Computed values

We ran r2SCAN+U shifted to the HSE06 gap on Cs<sub>4</sub>Mn<sub>2</sub>PdF<sub>12</sub> (space group #141) and found that its onset of direct absorption at 1 per μm is 3.64 eV, its computed onset above band gap is 0.07 eV, its onset of direct absorption at 10 per μm is 4.17 eV, its direct absorption at 589 nm is 0.00 per μm and its efficiency of an ideal solar cell 0.5 μm thick by direct absorption is 0.7 %.

When HgGaAlSe4 (space group I-4) is calculated with r2SCAN+rVV10, the mean Bader basin volume (Hg) is 25.7 Å³, the mean Bader basin volume (Ga) is 14.6 Å³, the mean Bader basin volume (Al) is 6.4 Å³ and the mean Bader basin volume (Se) is 32.9 Å³.